Computed values

At the harmonic transition-state theory on RPBE//rev-vdW-DF2 level, the reaction RhCp(CO)2* → Rh(cyclo[CCHCHCHCH])(CO)2* + H* on Rh(211) precovered with 11.2 H per nm² (1.78 nm² cell) (remark: the barrier may be too low, as DFT didn't follow the whole path; DFT didn't follow the whole path; the saddle is mainly another motion than the bond's breaking; may be too fast, as any rise to the separated fragments isn't counted) shows a decadic logarithm of the reactive sticking coefficient at 300 °C in the absence of blocking by the layer of -1.5.
At the rev-vdW-DF2 level, an ordered monolayer of the thiol C12H26S (R-SH → RS* + ½ H2, R = dodecyl) on uncoated θ-TaN(0001) whose outermost layer is Ta (4.48 molecules per nm², 1 per cell) (remark: not checked against measurements; the uncoated surface has a lower, rebuilt form) shows a per-molecule reaction energy ΔE<sub>r</sub> (from the uncoated surface and gaseous reactant, ΔE<sub>r</sub> < 0 favorable) of -3.92 eV and an areal reaction energy ΔE/A (uncoated surface and gas as reference, ΔE < 0 favorable) of -17.6 eV/nm².
At the binary-encounter-Bethe (BEB) theory on G0W0 levels//ωB97X-D3(BJ) level, gaseous Ga(OAc) (name: (acetato)gallium) (remark: not checked against measurements) shows an electron-impact TICS at 70 eV of 11.0 Å², an electron-impact TICS at 100 eV of 11.1 Å², an electron-impact TICS at 200 eV of 9.33 Å², an electron-impact TICS at 500 eV of 5.88 Å² and an electron-impact TICS at 1000 eV of 3.71 Å².
According to DFT-r2SCAN, a beryllium-site vacancy adjacent to lithium at the beryllium position in bromellite (beryllium oxide) (in its lowest form at each charge) (remark: not checked against measurements) has a lowest principal value of the elastic dipole tensor for q = -1, E<sub>F</sub> = E<sub>VBM</sub> (positive = expansive) of 2.6 eV, a middle of the three eigenvalues of the elastic dipole P, charge state q = -1, Fermi level pinned at the VBM, P > 0 for expansion of 11.5 eV and an elastic dipole tensor, max. principal value (q = -1, E<sub>F</sub> at VBM, > 0 for expansion) of 16.0 eV.